a-InGaZnO₄, O atom (neighbours In at 2.04 Å (which has 4 O), Zn at 2.08 Å (5 O), In at 2.10 Å (6 O)), pristine, quenched model 5, 1 eV broadening, energies calibrated against the measured ZnO peak / r²SCAN with a full core hole (remark: not checked against measurements; a learned potential made the glass) / σ_peak (O K-edge absorption, 1st of 4 peaks) 0.91 Mb / O K-edge XANES peak height (absolute cross section, 2nd of 4 peaks) 0.76 Mb / peak absorption cross section σ_peak at the oxygen K edge (3rd peak out of 4) 0.57 Mb / O K-edge XAS intensity at the top of peak 4 of 4 (as a cross section) 0.37 Mb